Calculated properties

1. near-interface N vacancy in Si₂N₂O/Si(001), z = 1.4 Å into a-Si₂N₂O (z = 0 at interface 1), bonding neighbors: 3 Si: HSE06 (remark: one site in one model; one charge is only metastable; includes a wider rearrangement of the stack; this method missed its lab check) thermodynamic transition level ε(+1/-1) relative to the Si valence band maximum 1.31 eV, E_c − E(+1/-1), Si -0.18 eV, E_t − E_v (+1/-1), a-Si₂N₂O 2.86 eV, E_C − E_t (+1/-1, a-Si₂N₂O) 2.15 eV
2. amorphous Si₃N₄ surface with 4.3 F/nm² and 4.3 NH/nm², etch step (*N)SiF3 + CH3F(g) → *N(CH3) + SiF4(g) (CH3F breaking the last Si-N back bond; once the site has reacted with 2 HF), scission of the 1.67 Å bond at the Si with starting bonds Si-F 1.57, 1.58, 1.58 Å and Si-N 1.67 Å, in-plane cell area 1.16 nm²: HSE06-D3(BJ)//r2SCAN+rVV10 (remark: not checked against measurements; one patch of a glass that a learned potential made; one site of one small amorphous model; the surface is metastable, as it has a lower form) reactant adsorption energy (negative if bound) -0.38 eV
3. Zr substituting for Cu at the coincidence interface of Al-terminated θ-CuAl2(001) with two sheets of graphene, one solute atom per 1.08 nm², matched at 3:20 surface cells, rotated by 15°, graphene strained by 3.5% and -0.4%: RPBE+D4 (remark: not checked against measurements; an idealized interface, with no sites tried inside the graphene; a lower, rearranged form isn't counted; its dispersion energy is unsure; its electronic state is unsure) ΔE_seg for the lowest-energy segregation site, bulk CuAl₂ substitutional reference (negative = attractive) -1.64 eV
4. N_O near the a-Al₂O₃/bixbyite In₂O₃(001) interface, at a depth of 2.5 Å from interface 1 in bixbyite In₂O₃: r2SCAN (remark: one site in one model; a metastable level in HSE06; includes a wider rearrangement of the stack; the same calculation in HSE06 missed its lab check) E_V-referenced ε(+3/+2) of bixbyite In₂O₃ 0.99 eV, E_V-referenced ε(+2/+1) of bixbyite In₂O₃ 0.93 eV